DFT results

crystal	space group	case	functional	remark	result
Cu4Si	#121	-	LDA	-	formation energy 0.08 eV/atom
stannite-type CZSiS	-	-	GGA-PBEsol	-	mean electron effective mass 0.20 m_e
ordered Nb0.25Ta0.75	#131	-	PET-MAD-S 1.6 (machine-learned potential)	-	shear modulus (Hill average) 70.88 GPa; Young's modulus (Hill average) 184.5 GPa; elastic constant C11 261.4 GPa; elastic constant C12 77.40 GPa; elastic constant C13 110.0 GPa; elastic constant C33 284.2 GPa
PtAl6Si2	#189	-	MACE-MPA-0 (machine-learned potential)	-	lowest optical phonon at the zone centre (negative if imaginary) 57.95 cm⁻¹
LaAgMgAl4	P4/mmm	-	GGA-PBEsol	-	volume 20.8 Å³/atom
CaAgSI	R-3m	-	HSE06+D3	-	lowest optical phonon at the zone centre (negative if imaginary) 32.67 cm⁻¹
ordered Mg0.75Cd0.25Se0.5Te0.5	#160	-	PET-MAD-S 1.6 (machine-learned potential)	-	lowest optical phonon at the zone centre (negative if imaginary) 31.90 cm⁻¹
MgZn2P2	#164	-	RPA@r2SCAN	-	formation energy -0.50 eV/atom
RuRh2Pd	#123	-	mBEEF	-	formation energy 0.03 eV/atom
SrPdF6	Fm-3m	+1% biaxial strain in the (001) plane	LDA	-	theoretical smallest direct gap 2.108 eV
RbLiHgF6	#149	-	HISS	doubtful: a missing or small moment may come from starting with too little spin, or none	density of states within about 0.2 eV of the Fermi level 1.029 states/eV per atom
ordered In0.5Ga0.375Al0.125P	#115	-	rev-vdW-DF2	-	mean electron effective mass 0.09 m_e
InGa5AlAs7	#160	-	PET-OMat-S (machine-learned potential)	-	formation energy -0.33 eV/atom
Nb10GaGe	C2/m	-	vdW-DF2	-	density of states within about 0.4 eV of the Fermi level 0.964 states/eV per atom
Ti4Co3Cu	#47	-	r²SCAN	doubtful	density of states within about 0.2 eV of the Fermi level 0.600 states/eV per atom; spin polarisation near the Fermi level 44.22 %; largest spin moment on one atom 1.466 μB
BeZn4S3Te2	#160	-	AM05	doubtful: it includes the strain energy of another functional's geometry	formation energy -0.51 eV/atom